When the reaction O-H* + O-Co(iPr-amd)* → (O)2Co* + HiPr-amd (later ligand exchange; following O-H* + Co(iPr-amd)2 → O-Co(iPr-amd)* + HiPr-amd; the grafted Co is bonded to one O of the surface; iPr-amd = N,N'-diisopropylacetamidinato) on amorphous SiO2 with an areal OH density of 4.1 groups/nm² (1.45 nm² slab cell) is calculated with HSE06-D3(BJ)//r2SCAN+rVV10 (remark: r2SCAN+rVV10 missed its lab check on barriers; a spin crossing wasn't calculated; may be largely strain; one patch of a glass that a learned potential made; the reference surface isn't in its lowest form), the activation energy from the start of the reaction path is 0.05 eV, the backward barrier from the adsorbed products is 0.83 eV and the ΔE‡_overall, largest rise from any state to a subsequent one, desorption step included is 2.41 eV.